compound  space group  system  theory  remark  result  expt.
Ni₃Fe  P-6m2  -  SCAN  doubtful: it includes the strain energy of another functional's geometry  E_form -0.02 eV/atom  -
1T-HfSe₂  P-3m1  -1% (0001) biaxial strain  PBE+D3(BJ)  -  cell parameter a 3.678 Å; unit cell dimension c 6.101 Å; ρ 7.816 g/cm^3; average nearest-neighbor distance 2.659 Å; minimum distance from Hf to its nearest neighbors 2.659 Å; maximum first-shell bond length around hafnium 2.659 Å  unstrained HfSe2 (P-3m1): density = 7.46 g/cm³; unstrained HfSe2 (hexagonal, P-3m1): a = 3.745, c = 6.16 Å
MgPbAs₂  P3m1  -  SCAN  -  average volume per atom 28.9 Å³/atom  -
CdBeV4O8  F-43m  -  SevenNet-l3i5 (machine-learned potential)  -  average volume per atom 11.2 Å³/atom  -